Relaxed structures from a DFT study of Mo on Al's site near the interface of amorphous Al2O3 on amorphous InGaZnO4

They can include metastable forms and reference structures, such as a clean host or a free molecule. Learned potentials proposed many of the starting structures, and made any amorphous part.

A periodic cell (Al51Ga20In20MoO158Zn20, charge +1, net moment 2 μB), relaxed in HSE06:
270
Lattice="11 0 0 0 11 0 0 0 25.6374" pbc="T T T"
O 7.652 9.567 0.195
O 0.263 9.921 0.228
Ga 8.333 3.726 0.278
In 2.563 3.94 0.475
Zn 6.836 0.26 0.619
Zn 3.599 0.527 0.692
O 5.799 7.21 0.854
O 8.959 5.32 1.038
In 10.943 6.119 1.129
In 3.501 7.515 1.139
O 1.365 7.713 1.118
In 9.432 9.09 1.116
O 5.846 3.243 1.22
Ga 5.669 5.225 1.166
O 3.827 5.424 1.223
O 3.065 2.227 1.613
O 9.069 2.665 1.602
Zn 10.978 2.864 1.64
O 3.348 9.746 1.555
O 0.401 0.939 1.727
Zn 1.474 9.695 1.826
O 5.586 0.323 2.135
O 0.905 4.463 2.175
O 9.695 7.489 2.522
Ga 5.8 2.066 2.59
O 8.861 10.482 2.638
O 6.381 5.544 2.914
Zn 8.448 5.758 2.907
Ga 10.427 0.29 3.14
O 4.339 7.704 3.104
Ga 2.879 2.002 3.415
In 4.367 9.893 3.417
Zn 8.823 2.805 3.525
O 0.458 9.697 3.503
O 1.152 6.695 3.703
O 7.154 1.91 3.818
O 4.621 2.647 3.906
Ga 10.813 7.929 3.945
Ga 1.359 4.839 3.964
O 2.937 0.305 4.053
Zn 5.029 4.668 4.093
O 9.23 4.526 4.236
Zn 2.951 7.1 4.347
In 6.088 7.376 4.308
O 6.17 9.444 4.312
O 1.674 2.965 4.353
In 7.621 10.906 4.416
O 10.087 1.492 4.451
O 3.219 5.15 4.585
Zn 1.685 10.131 5.015
O 7.939 6.947 5.077
O 3.08 8.825 5.177
Ga 5.71 2.331 5.544
Zn 0.092 2.777 5.638
O 6.199 4.128 5.573
O 10.709 8.055 5.736
O 0.803 4.809 5.844
O 8.915 10.145 5.852
In 8.247 5.021 5.957
O 6.653 0.881 6.085
O 5.108 6.795 6.108
In 2.745 3.945 6.332
O 4.109 2.24 6.565
Zn 0.32 6.457 6.691
In 8.764 8.212 6.695
O 0.99 10.658 6.766
In 3.977 8.261 6.978
In 9.942 0.389 7.129
Zn 2.754 0.841 7.121
O 9.727 2.492 7.141
O 1.463 2.463 7.171
Zn 5.627 5.335 7.393
O 9.445 6.245 7.373
O 4.242 10.34 7.385
O 1.847 7.551 7.591
O 7.452 4.439 7.8
O 7.043 8.78 7.838
In 6.409 10.806 7.82
Ga 0.924 9.143 7.851
O 3.952 4.445 7.957
O 8.378 0.375 8.548
In 8.041 2.565 8.548
Ga 4.352 2.684 8.521
O 10.199 8.907 8.464
O 6.032 1.902 8.66
In 0.232 3.03 8.778
Zn 8.573 5.53 9.011
O 3.299 1.137 9.102
O 4.236 8.271 9.091
O 10.887 0.985 9.323
O 5.904 6.051 9.294
O 1.985 9.685 9.341
Ga 3.886 10.161 9.265
O 9.459 3.831 9.645
Zn 2.259 7.521 9.58
In 6.32 8.085 9.656
Zn 1.603 0.476 10.001
O 1.62 3.898 10.016
O 5.644 10.408 9.95
Ga 9.992 7.963 10.078
O 8.328 7.087 10.212
O 4.473 3.394 10.365
Ga 4.686 5.252 10.385
O 0.465 6.942 10.405
In 9.335 0.244 10.525
Zn 5.99 1.406 10.579
O 7.924 1.785 10.715
O 3.187 6.365 10.796
Ga 2.815 2.999 11.169
O 9.74 9.375 11.297
O 2.072 1.39 11.598
In 1.192 5.342 11.616
In 9.144 3.109 11.704
O 3.415 9.328 11.82
O 5.403 5.896 12.044
Zn 7.498 6.379 11.979
Ga 4.219 7.486 11.988
O 5.923 8.415 11.985
O 5.187 1.226 12.289
O 10.949 3.699 12.302
Zn 5.071 10.309 12.267
O 10.075 1.029 12.494
O 2.801 4.19 12.542
O 8.086 4.664 12.482
Ga 0.88 1.243 12.958
Ga 9.807 8.923 13.099
O 8.304 7.783 13.259
Ga 2.302 9.119 13.297
Zn 4.33 4.846 13.439
O 0.549 8.285 13.42
O 3.245 7.364 13.518
Ga 5.949 2.021 13.707
O 0.6 5.623 13.654
O 7.81 2.211 13.791
Ga 6.684 8.457 13.8
O 1.508 10.753 13.848
O 5.868 3.823 14.048
Al 0.054 4.013 14.095
Al 7.724 4.092 14.104
O 6.27 10.209 14.067
O 0.817 2.409 14.334
O 9.518 9.995 14.565
Al 0.653 7 14.651
In 9.3 1.099 14.779
O 9.417 3.853 14.865
O 7.443 5.598 15.087
O 3.085 9.25 15.099
O 5.727 7.622 15.242
O 4.111 5.707 15.34
Al 3.623 7.524 15.324
O 5.332 1.46 15.394
O 10.198 7.272 15.597
Al 1.907 10.458 15.589
Al 6.19 10.939 15.672
O 3.053 3.394 15.783
Al 5.801 5.724 15.847
O 1.965 6.786 15.763
O 0.673 4.258 16.02
Al 9.822 9.01 16.037
Al 1.381 2.514 16.058
Al 2.447 5.05 16.063
Al 8.644 6.519 16.051
O 7.831 0.334 16.22
O 2.217 0.995 16.29
Al 4.59 2.785 16.39
O 8.181 8.276 16.354
O 0.459 9.688 16.358
O 10.492 1.886 16.485
Al 9.793 3.59 16.67
O 5.72 4.134 16.793
O 5.532 9.768 16.802
Al 6.506 8.234 16.936
O 8.058 2.853 17.245
O 8.937 5.181 17.209
O 3.953 7.683 17.285
O 6.643 6.411 17.388
Al 7.266 4.375 17.615
O 2.728 10.191 17.721
Al 7.894 1.189 17.762
O 2.51 5.21 17.836
Al 4.179 9.328 17.835
O 4.272 1.962 17.904
O 1.528 2.59 18.036
Al 2.626 1.067 18.118
Al 0.988 9.601 18.065
Al 2.723 6.88 18.309
O 10.33 3.542 18.484
O 10.193 9.113 18.546
O 6.474 0.58 18.633
Al 10.877 1.806 18.619
Al 1.164 4.308 18.645
O 1.376 7.966 18.557
O 6.722 8.517 18.72
O 0.847 0.216 18.827
O 9.309 0.847 18.753
O 0.143 5.762 18.926
Al 9.465 5.077 19.19
Al 7.213 6.814 19.15
O 7.458 4.781 19.33
O 8.951 6.859 19.312
Al 10.7 7.464 19.264
Al 5.098 1.551 19.438
O 4.548 9.384 19.631
Al 9.489 10.327 19.628
Al 6.374 10.012 19.765
O 3.337 0.926 19.864
O 3.49 6.739 19.909
O 1.929 4.237 20.337
O 0.451 1.932 20.428
O 5.952 2.864 20.422
O 5.975 6.434 20.384
O 7.991 10.189 20.463
Al 0.952 0.212 20.709
Al 4.852 7.808 20.709
Al 6.178 4.667 20.767
O 5.586 0.403 20.867
O 9.762 4.726 20.916
O 2.062 9.773 20.853
Al 3.733 10.521 20.909
Al 2.971 5.499 21.046
O 0.09 7.504 20.995
O 10.423 10.389 21.08
Al 1.307 3.004 21.459
O 6.187 8.836 21.477
Al 6.633 1.721 21.723
O 4.409 4.662 21.736
Al 0.07 5.779 21.754
Al 1.637 8.178 21.754
O 3.606 8.195 21.991
O 1.817 6.29 22.11
Al 7.608 9.668 22.093
O 8.266 2.389 22.196
O 7.188 4.847 22.298
Al 8.907 4.201 22.378
O 0.982 0.478 22.524
O 2.68 2.464 22.5
O 0.426 3.967 22.604
O 3.832 10.971 22.698
Al 4.142 3.343 22.895
Al 10.594 10.264 22.868
O 7.09 0.19 22.97
O 9.041 9.083 22.97
O 5.557 2.271 23.069
O 9.857 5.936 23.063
Al 2.44 0.86 23.306
O 0.731 8.845 23.271
Al 5.366 0.138 23.6
Al 4.115 8.115 23.631
Al 6.62 5.72 23.709
Al 9.421 7.485 23.705
Al 8.639 1.677 23.807
O 5.264 6.803 23.879
O 9.974 0.536 24.153
O 9.305 3.547 24.168
O 7.756 7.037 24.155
O 5.293 9.396 24.196
Al 0.093 3.922 24.302
O 4.096 3.541 24.645
O 2.832 8.092 24.782
O 2.152 0.535 24.968
Al 1.035 8.417 25.027
O 7.484 2.002 25.143
Al 5.716 2.718 25.054
O 6.643 4.593 25.091
Mo 6.492 8.156 25.077
O 5.171 0.926 25.178
O 1.003 5.119 25.198
O 10.285 7.677 25.233
O 0.562 2.568 25.325
Al 0.437 0.747 25.495

A periodic cell (Al51Ga20In20MoO158Zn20, net moment 1 μB), relaxed in HSE06:
270
Lattice="11 0 0 0 11 0 0 0 25.6374" pbc="T T T"
O 7.649 9.561 0.129
O 0.276 9.92 0.186
Ga 8.343 3.735 0.288
In 2.55 3.938 0.459
Zn 6.935 0.272 0.691
Zn 3.557 0.547 0.682
O 5.793 7.206 0.86
In 9.432 9.087 1.049
Ga 5.657 5.213 1.147
O 8.941 5.325 1.069
In 10.929 6.123 1.15
In 3.482 7.505 1.125
O 1.354 7.724 1.115
O 5.804 3.229 1.204
O 3.818 5.418 1.18
O 3.05 2.227 1.626
O 9.1 2.668 1.597
Zn 0.007 2.873 1.634
O 3.337 9.791 1.562
O 0.387 0.936 1.704
Zn 1.453 9.708 1.818
O 0.928 4.479 2.154
O 5.775 0.291 2.296
O 8.784 10.575 2.444
O 9.652 7.526 2.497
Ga 5.784 2.099 2.601
O 6.346 5.51 2.893
Zn 8.427 5.802 2.959
Ga 10.349 0.288 3.077
O 4.244 7.67 3.082
Ga 2.817 2.026 3.431
Zn 8.849 2.848 3.516
O 0.388 9.718 3.47
In 4.241 9.861 3.471
O 1.066 6.706 3.684
O 7.168 2.031 3.797
O 4.574 2.648 3.904
Ga 10.744 7.962 3.938
Ga 1.331 4.863 3.965
O 2.856 0.331 4.068
Zn 4.986 4.658 4.073
In 7.368 10.899 4.13
O 9.313 4.54 4.249
O 1.581 2.997 4.327
Zn 2.865 7.1 4.333
In 5.996 7.312 4.289
O 6.021 9.364 4.349
O 10.098 1.449 4.467
O 3.189 5.16 4.582
O 7.888 6.871 4.975
Zn 1.585 10.177 5.038
O 2.965 8.84 5.134
Ga 5.649 2.38 5.55
O 8.739 10.066 5.482
O 6.169 4.163 5.564
Zn 0.106 2.973 5.679
O 10.62 8.114 5.729
O 6.498 0.832 5.912
O 0.843 4.925 5.885
In 8.262 4.981 5.963
O 5.027 6.829 6.119
In 2.757 4.072 6.429
In 9.758 0.543 6.474
In 8.632 8.222 6.543
O 4.084 2.333 6.61
Zn 0.269 6.557 6.736
O 0.82 10.752 6.738
O 9.692 2.616 7.012
In 3.863 8.307 6.953
Zn 2.691 0.946 7.15
O 1.458 2.558 7.2
O 4.128 10.404 7.322
Zn 5.638 5.407 7.396
O 9.382 6.318 7.365
O 1.723 7.71 7.624
In 6.35 10.819 7.677
O 7.422 4.452 7.798
O 7.037 8.814 7.792
Ga 0.814 9.325 7.939
O 3.991 4.512 8.036
O 8.419 0.43 8.131
In 8.074 2.565 8.494
O 6.067 1.89 8.639
Ga 4.4 2.724 8.572
O 10.13 9.078 8.682
In 0.233 3.041 8.836
Zn 8.549 5.532 9.013
O 3.311 1.19 9.144
O 4.19 8.336 9.051
Ga 3.87 10.235 9.214
O 5.922 6.127 9.288
O 1.963 9.788 9.377
O 10.938 1.132 9.615
O 9.418 3.799 9.632
Zn 2.258 7.617 9.592
In 6.302 8.154 9.643
O 5.682 10.393 9.814
O 1.692 3.909 10.012
In 9.35 10.904 9.958
Zn 1.642 0.526 10.176
O 8.334 7.061 10.247
Ga 9.992 7.916 10.177
O 4.537 3.437 10.389
Ga 4.703 5.299 10.363
O 0.502 6.948 10.426
Zn 6.128 1.254 10.551
O 8.078 1.487 10.591
O 3.22 6.431 10.781
Ga 2.88 3.022 11.185
O 9.755 9.383 11.342
In 1.248 5.355 11.597
In 9.185 2.845 11.69
O 2.183 1.432 11.75
O 3.389 9.366 11.872
O 5.448 5.935 12.034
Zn 7.546 6.259 11.968
Ga 4.232 7.523 11.995
O 5.897 8.488 11.983
O 10.935 3.733 12.175
O 5.27 1.222 12.256
O 8.133 4.509 12.425
Zn 5.019 10.333 12.397
O 2.852 4.257 12.52
O 10.149 1.164 12.849
Ga 0.973 1.31 13.111
Ga 9.799 8.918 13.126
O 8.308 7.732 13.244
Ga 2.291 9.121 13.348
Zn 4.368 4.897 13.431
O 3.273 7.357 13.533
O 0.559 8.27 13.455
Ga 5.95 2.041 13.708
O 0.642 5.587 13.691
Ga 6.697 8.433 13.77
O 7.796 2.195 13.85
Al 0.004 3.994 13.915
O 1.533 10.767 13.938
O 5.88 3.843 14.043
Al 7.769 4.054 14.084
O 6.269 10.183 14.087
O 1.016 2.633 14.365
O 9.499 9.92 14.618
Al 0.677 6.972 14.676
In 9.312 1.046 14.808
O 9.492 3.881 14.863
O 7.481 5.565 15.072
O 3.116 9.236 15.128
O 5.758 7.604 15.238
Al 3.662 7.512 15.335
O 5.327 1.445 15.389
O 4.144 5.701 15.361
O 10.228 7.226 15.629
Al 1.95 10.443 15.665
Al 6.201 10.929 15.677
Al 5.84 5.682 15.836
O 1.997 6.772 15.783
O 3.083 3.406 15.862
Al 1.406 2.541 16.119
Al 2.507 5.06 16.127
Al 8.669 6.478 16.057
Al 9.846 8.96 16.078
O 7.837 0.301 16.24
O 2.241 1.007 16.317
O 10.537 1.879 16.443
Al 4.611 2.759 16.415
O 0.721 4.271 16.414
O 8.207 8.223 16.391
O 0.483 9.658 16.388
Al 9.854 3.578 16.682
O 5.753 4.096 16.791
O 5.556 9.757 16.811
Al 6.518 8.206 16.933
O 8.085 2.812 17.234
O 8.939 5.143 17.221
O 3.987 7.683 17.302
O 6.648 6.381 17.386
Al 7.293 4.324 17.618
O 2.74 10.176 17.715
Al 7.917 1.161 17.773
Al 4.206 9.327 17.844
O 4.303 1.928 17.926
O 2.618 5.225 17.894
Al 2.646 1.053 18.146
O 1.546 2.534 18.115
Al 0.999 9.573 18.091
Al 2.768 6.891 18.34
O 10.299 3.486 18.528
Al 1.137 4.322 18.472
O 10.196 9.073 18.547
O 1.399 7.948 18.588
O 6.499 0.555 18.654
Al 10.9 1.788 18.688
O 6.731 8.491 18.725
O 9.335 0.81 18.755
O 0.856 0.175 18.866
O 0.12 5.749 18.861
Al 7.216 6.783 19.144
Al 9.471 5.041 19.195
O 7.457 4.738 19.334
O 8.948 6.825 19.338
Al 10.701 7.426 19.261
Al 5.118 1.515 19.459
O 4.566 9.368 19.639
Al 9.505 10.292 19.635
Al 6.394 9.984 19.77
O 3.36 0.889 19.884
O 3.51 6.751 19.945
O 1.881 4.263 20.3
O 5.958 2.829 20.448
O 5.986 6.406 20.387
O 0.443 1.885 20.481
O 8.007 10.168 20.476
Al 0.962 0.171 20.737
Al 4.873 7.787 20.724
Al 6.181 4.638 20.764
O 5.603 0.367 20.883
O 9.775 4.701 20.923
O 2.078 9.745 20.866
Al 3.754 10.485 20.936
Al 2.966 5.47 21.022
O 0.112 7.454 20.988
O 10.435 10.34 21.09
Al 1.314 3.021 21.42
O 6.209 8.805 21.488
Al 6.636 1.685 21.747
O 4.407 4.628 21.717
Al 0.101 5.739 21.758
Al 1.653 8.146 21.752
O 3.63 8.212 21.999
O 1.85 6.275 22.123
Al 7.615 9.653 22.107
O 8.265 2.372 22.206
O 7.185 4.824 22.299
Al 8.904 4.189 22.375
O 0.99 0.417 22.549
O 2.68 2.445 22.463
O 0.459 3.965 22.605
O 3.85 10.967 22.723
Al 4.141 3.315 22.884
Al 10.599 10.229 22.878
O 7.091 0.169 22.989
O 9.05 9.065 22.978
O 5.556 2.237 23.095
O 9.872 5.909 23.063
Al 2.446 0.857 23.296
O 0.729 8.799 23.262
Al 4.121 8.097 23.637
Al 5.375 0.119 23.652
Al 6.619 5.702 23.707
Al 9.427 7.458 23.693
Al 8.648 1.679 23.82
O 5.256 6.774 23.883
O 7.757 7.018 24.139
O 9.974 0.532 24.154
O 9.308 3.543 24.165
O 5.291 9.373 24.206
Al 0.093 3.942 24.294
O 4.083 3.506 24.634
O 2.833 8.086 24.781
O 2.151 0.561 24.959
Al 1.034 8.398 25.018
Al 5.711 2.692 25.061
O 6.644 4.58 25.091
Mo 6.494 8.135 25.079
O 5.193 0.895 25.246
O 7.495 1.999 25.159
O 0.988 5.141 25.194
O 10.284 7.66 25.221
O 0.569 2.581 25.311
Al 0.43 0.754 25.473

A periodic cell (Al52Ga20In20O158Zn20), relaxed in r2SCAN:
270
Lattice="11 0 0 0 11 0 0 0 25.6374" pbc="T T T"
O 5.718 6.887 0.229
O 7.492 9.4 0.178
O 0.216 9.89 0.166
Ga 8.326 3.685 0.306
In 2.573 3.929 0.541
Zn 6.879 0.201 0.582
Zn 3.567 0.614 0.696
In 3.714 7.597 0.808
Ga 5.657 5.2 1.044
In 9.333 9.065 0.987
O 9.002 5.278 1.089
O 1.465 7.783 1.105
O 5.769 3.186 1.163
In 10.988 6.137 1.177
O 3.81 5.409 1.33
O 0.388 0.928 1.74
O 3.05 2.197 1.734
O 9.094 2.624 1.651
Zn 10.993 2.872 1.669
Zn 1.375 9.653 1.802
O 3.181 10.089 1.807
O 0.929 4.462 2.194
O 5.835 0.274 2.36
O 8.752 10.555 2.448
O 9.633 7.531 2.479
Ga 5.789 2.102 2.566
O 6.381 5.584 2.82
Zn 8.43 5.787 2.887
O 4.379 7.79 2.904
Ga 10.307 0.293 3.063
Ga 2.858 2.01 3.518
Zn 8.862 2.9 3.528
O 0.34 9.726 3.492
In 4.244 9.93 3.533
O 1.032 6.721 3.647
O 7.15 2.123 3.826
O 4.616 2.694 3.912
Zn 4.99 4.71 3.931
Ga 10.691 7.969 3.926
Ga 1.349 4.896 3.975
Zn 2.898 7.15 3.977
In 7.349 10.915 4.098
In 6.019 7.356 4.249
O 9.363 4.586 4.253
O 1.644 3.045 4.373
O 2.923 0.465 4.531
O 10.096 1.47 4.471
O 3.222 5.244 4.532
O 5.968 9.423 4.553
O 7.918 6.947 4.97
O 2.948 8.791 5.033
Zn 1.515 10.076 5.022
Ga 5.833 2.481 5.465
O 6.213 4.306 5.505
O 8.738 10.064 5.451
Zn 0.176 2.938 5.654
O 10.647 8.124 5.724
O 0.888 4.936 5.926
In 8.286 5.058 5.938
O 6.693 0.95 5.956
O 5.085 6.86 6.112
In 9.748 0.542 6.446
In 2.847 4.118 6.38
Zn 2.912 0.952 6.609
O 4.268 2.424 6.581
In 8.665 8.256 6.557
Zn 0.32 6.583 6.715
O 0.758 10.738 6.686
In 3.869 8.328 6.865
O 9.81 2.62 7.043
O 1.625 2.487 7.11
O 4.166 10.463 7.238
Zn 5.675 5.425 7.352
O 9.421 6.345 7.371
O 1.751 7.755 7.593
In 6.418 10.855 7.654
O 7.473 4.45 7.789
O 7.076 8.846 7.797
Ga 0.821 9.366 7.913
O 4.026 4.552 8.062
O 8.491 0.439 8.168
In 8.14 2.582 8.515
Ga 4.451 2.717 8.528
O 6.132 1.897 8.638
In 0.327 2.99 8.701
O 10.139 9.086 8.653
Zn 8.585 5.549 9
O 4.204 8.403 8.982
Ga 3.902 10.327 9.128
O 3.427 1.232 9.259
O 5.965 6.162 9.252
O 1.991 9.827 9.332
O 10.989 1.158 9.632
O 9.548 3.85 9.615
Zn 2.313 7.715 9.561
In 6.296 8.199 9.629
O 5.727 10.416 9.791
O 1.72 3.788 10.013
In 9.391 10.965 10.033
Zn 1.704 0.558 10.135
Ga 10.029 7.914 10.121
O 8.368 7.07 10.235
Ga 4.732 5.306 10.294
O 4.634 3.447 10.363
O 0.565 6.977 10.377
Zn 6.165 1.309 10.546
O 8.124 1.589 10.598
O 3.236 6.445 10.723
Ga 3.002 2.921 11.142
O 9.829 9.371 11.325
In 1.371 5.337 11.457
In 9.319 3.008 11.645
O 2.218 1.386 11.78
Zn 7.53 6.261 11.929
O 3.362 9.345 11.851
O 5.441 5.957 12.001
Ga 4.232 7.518 11.991
O 5.886 8.52 11.95
O 5.238 1.24 12.218
Zn 4.989 10.351 12.339
O 2.894 4.214 12.441
O 10.856 4.234 12.377
O 8.04 4.492 12.373
O 10.146 1.269 12.708
Ga 0.962 1.252 13.084
Ga 9.823 8.816 13.079
O 8.287 7.712 13.199
Ga 2.264 9.073 13.323
Zn 4.363 4.899 13.397
O 0.557 8.076 13.446
O 3.253 7.356 13.537
Ga 5.92 2.042 13.692
Ga 6.693 8.46 13.736
O 7.762 2.197 13.868
O 1.378 10.662 13.91
O 5.846 3.844 14.025
Al 0.075 4.052 14.119
Al 7.737 4.063 14.061
O 6.253 10.209 14.059
O 1.231 5.36 14.341
O 0.909 2.525 14.377
O 9.516 9.911 14.507
In 9.285 1.043 14.736
Al 0.756 6.955 14.832
O 9.445 3.914 14.869
O 7.428 5.585 15.042
O 3.098 9.271 15.098
O 5.718 7.645 15.196
O 4.094 5.716 15.307
Al 3.719 7.57 15.34
O 5.292 1.46 15.374
O 10.197 7.18 15.602
Al 1.868 10.402 15.645
Al 6.171 10.951 15.663
O 3.005 3.351 15.786
Al 5.795 5.695 15.835
Al 2.386 5.027 15.888
O 2.041 6.974 16.039
Al 9.8 8.951 15.972
Al 1.336 2.455 16.146
Al 8.61 6.456 16.079
O 7.829 0.261 16.226
O 2.2 0.938 16.316
O 8.184 8.243 16.325
O 10.398 1.784 16.447
Al 4.547 2.775 16.4
O 0.549 4.126 16.436
O 0.401 9.642 16.429
Al 9.749 3.514 16.709
O 5.696 4.126 16.79
O 5.506 9.793 16.805
Al 6.494 8.247 16.905
O 8.854 5.113 17.241
O 7.999 2.78 17.288
O 4.061 7.693 17.301
O 6.634 6.448 17.36
Al 7.218 4.306 17.668
O 2.517 5.125 17.709
Al 7.942 1.106 17.776
O 2.73 10.158 17.804
O 4.302 1.932 17.919
Al 4.2 9.322 17.892
Al 2.589 6.852 17.982
O 1.471 2.472 18.091
Al 2.633 1.038 18.176
Al 0.928 9.595 18.156
Al 1.043 4.274 18.371
O 10.201 3.439 18.557
O 1.372 7.968 18.568
O 6.503 0.531 18.655
O 0.074 5.761 18.72
O 6.792 8.593 18.669
Al 10.825 1.752 18.788
O 10.213 9.074 18.777
O 0.855 0.195 18.917
O 9.247 0.7 18.907
Al 9.462 5.07 19.203
Al 7.211 6.873 19.171
O 7.352 4.867 19.346
Al 10.758 7.397 19.323
O 8.956 6.86 19.387
Al 5.161 1.563 19.484
O 3.311 6.598 19.682
Al 6.417 10.062 19.709
O 4.62 9.283 19.766
O 3.416 0.953 19.901
Al 9.363 10.174 19.854
O 1.653 4.178 20.195
O 6.139 2.776 20.396
O 5.943 6.649 20.437
O 0.358 1.887 20.526
Al 4.473 7.598 20.509
Al 2.922 5.231 20.7
O 7.846 9.771 20.724
Al 0.927 0.212 20.789
Al 6.173 4.66 20.772
O 5.625 0.287 20.928
O 9.817 4.806 20.917
O 2.153 9.855 20.86
O 0.437 7.306 21.042
Al 3.841 10.624 21.002
O 4.399 4.462 21.241
O 10.416 10.349 21.218
Al 1.259 2.993 21.484
Al 1.674 8.419 21.766
Al 6.728 1.84 21.874
Al 0.171 5.654 21.863
O 3.503 7.911 21.986
O 8.364 2.654 22.203
O 7.168 4.992 22.267
O 2.116 5.748 22.25
Al 8.891 4.359 22.395
O 2.738 2.599 22.466
Al 7.673 9.862 22.527
O 1.058 0.54 22.562
O 0.345 3.911 22.659
O 3.799 10.902 22.8
O 7.567 0.547 22.885
Al 4.187 3.662 22.947
Al 10.637 10.32 23.019
O 5.659 2.635 23.079
O 9.835 5.973 23.064
O 9.145 9.121 23.185
Al 2.517 1.023 23.346
Al 3.296 6.637 23.265
O 0.827 8.932 23.276
O 6.197 9.307 23.295
O 4.692 5.6 23.484
Al 8.666 1.736 23.771
Al 6.462 5.658 23.782
Al 9.192 7.421 23.792
O 7.464 7.113 24.044
Al 4.931 10.35 24.04
O 10.06 0.635 24.212
O 9.326 3.577 24.29
Al 0.088 3.89 24.383
O 2.565 7.478 24.564
O 3.971 3.3 24.723
O 2.167 0.534 24.973
Al 5.718 2.602 24.961
Al 0.988 8.303 24.992
Al 6.36 8.302 24.964
O 5.187 0.772 25.139
O 6.704 4.469 25.082
O 7.51 1.936 25.193
O 0.992 5.133 25.212
O 10.249 7.593 25.226
O 4.737 9.118 25.264
O 0.654 2.578 25.4
Al 0.454 0.75 25.516
